TiN(100), N→O substituted (5.6 nm⁻²), from the bare surface, recoil ejection of TiO from the surface, E_kick = 11.17 eV away from the surface along its normal, on TiO as a whole incl. bridging ligands, single run, 3 Ti-N, 1 Ti-O and 4 O-Ti anchoring bonds, Ti 0.27 Å below the topmost atom, 0.71 nm² cell, 0 K; r²SCAN molecular dynamics; sphere-integrated magnetic moment on the TiO fragment after 9.2 fs: 0.78 μB; sphere-integrated magnetic moment on the TiO fragment after 19.35 fs: 1.18 μB; sphere-integrated magnetic moment on the TiO fragment after 30.47 fs: 1.45 μB; sphere-integrated magnetic moment on the TiO fragment after 43.15 fs: 1.34 μB; sphere-integrated magnetic moment on the TiO fragment after 60.35 fs: 1.24 μB; sphere-integrated magnetic moment on the TiO fragment after 79.23 fs: 1.74 μB